Computed values

monoclinic ZrO2, complex formed by the O self-interstitial and Zr-site Si, charge -1, spin 1/2, about C1 symmetry, nucleus: O with 1 Si at 1.63 Å and 1 Zr at 2.26 Å, part of the defect and with the most spin
functional: DFT-HSE06
remark: this charge is never the stable one
oxygen-17 hyperfine interaction tensor eigenvalue closest to zero: -13.0 MHz
¹⁷O principal hyperfine coupling constant (middle by magnitude): -15.2 MHz
¹⁷O principal hyperfine coupling constant (largest in magnitude): -252 MHz
core correction A_1c to the ¹⁷O Fermi-contact hyperfine coupling: 67.1 MHz